Computed values

Formula, System, Theory, Remark, Binding-energy shift of the Si 2p photoemission line from its mean position in the defect-free Si interior [eV], Si 2p initial-state shift with respect to the average binding energy in the interior of the silicon without the defect [eV], Screening contribution to the Si 2p binding-energy shift with respect to the average inside the silicon without the defect [eV]
SiO2 on Si(001) (model 2), "Si atom (bonded to 1 H at 1.63 Å, 1 O at 1.64 Å and 2 Si at 2.35 Å; bonded to the added H; 2.8 Å into the Si from the interface) at a regular Si-Si bond with added H (charge +1; 1.9 Å into the Si from the interface) in a stack", PBEsol ΔSCF on HSE06 geometries, atoms' shifts narrowly missed their lab check; one small model of the interface; the frozen core made Si's shifts 12% too large in test molecules, 1.84, 1.64, 0.20